| Crystal | System | Theory | Remark | 0 K thermochemical threshold energy [eV] |
|---|---|---|---|---|
| the gas-phase dissociative electron attachment e⁻ + HfCl3(NiPr2) → HfCl3⁻ + NiPr2 | - | ωB97M-V//ωB97X-D3(BJ) | not checked against measurements | 2.99 |
| the gas-phase dissociative electron attachment e⁻ + tBuBr → CH3CBrCH3⁻ + CH3 | parent molecule: tert-butyl bromide | CCSD(T)//ωB97X-D3(BJ) | not checked against measurements | 2.99 |
| the gas-phase dissociative ionization e⁻ + MoCpCl → MoCp + Cl⁺ + 2 e⁻ | - | CCSD(T)//ωB97X-D3(BJ) | not checked against measurements | 18.30 |
| the gas-phase dissociative electron attachment e⁻ + TiCl(OMe)2 → TiCl(OMe)⁻ + OCH3 | - | r²SCAN-D4//ωB97X-D3(BJ) | not checked against measurements | 3.86 |
| gas-phase reaction e + SFBr → SF + Br⁺ + 2e | - | r²SCAN-D4//ωB97X-D3(BJ) | not checked against measurements | 14.20 |
| the gas-phase ion-pair formation e⁻ + MoF4Cl2 → MoF3Cl2⁺ + F⁻ + e⁻ | - | PBE0-D3(BJ)//ωB97X-D3(BJ) | not checked against measurements | 9.45 |
| gas-phase dissociative ionization e⁻ + α-terpinene → C9H13 (SMILES C[CH]C1=CC=C(C)CC1) + CH3⁺ + 2 e⁻ | parent molecule: 1-isopropyl-4-methyl-1,3-cyclohexadiene | r²SCAN-D4//ωB97X-D3(BJ) | - | 12.50 |
| dissociative electron ionisation of an isolated ZrH2Cl molecule into ZrHCl⁺, atomic hydrogen and 2 outgoing electrons | - | r²SCAN-D4//ωB97X-D3(BJ) | not checked against measurements; a structure keeps a stray imaginary mode | 10.10 |
| dissociative electron attachment to gas-phase Al(SiH3)3 producing Al(SiH3)2⁻ and SiH3 | - | CCSD(T)//ωB97X-D3(BJ) | not checked against measurements | 1.00 |
| the gas-phase dissociative ionization e⁻ + Ta(NtBu)(NEt2)2 → Ta(NtBu)(NEt2)⁺ (rearranged) + NEt2 + 2 e⁻ | - | B2GP-PLYP-D3(BJ)//ωB97X-D3(BJ) | not checked against measurements | 9.65 |
| gas-phase ion-pair formation e⁻ + Zr(NMe2)4 → Zr(NMe2)3⁺ + NMe2⁻ + e⁻ | - | PBE0-D3(BJ)//ωB97X-D3(BJ) | not checked against measurements | 8.38 |
| gas-phase dissociative electron attachment e⁻ + tBuCOOH → (CH3)2CC(O)OH⁻ + CH3 | parent molecule: pivalic acid | r²SCAN-D4//ωB97X-D3(BJ) | not checked against measurements | 1.69 |
| the gas-phase dissociative ionization e⁻ + SiCl(OMe)3 → SiCl(OMe)2⁺ + OCH3 + 2 e⁻ | - | r²SCAN-D4//ωB97X-D3(BJ) | not checked against measurements | 11.68 |
| gas-phase dissociative ionization e⁻ + SnHEt2 → SnEt2⁺ + H + 2 e⁻ | - | PBE0-D3(BJ)//ωB97X-D3(BJ) | not checked against measurements | 9.22 |
| the gas-phase dissociative ionization e⁻ + SiOBr2 → SiOBr + Br⁺ + 2 e⁻ | - | r²SCAN-D4//ωB97X-D3(BJ) | not checked against measurements | 15.32 |
| gas-phase reaction e + RuBr2 → RuBr + Br⁺ + 2e | - | ωB97M-V//ωB97X-D3(BJ) | not checked against measurements; includes a large, rough spin-orbit shift | 14.80 |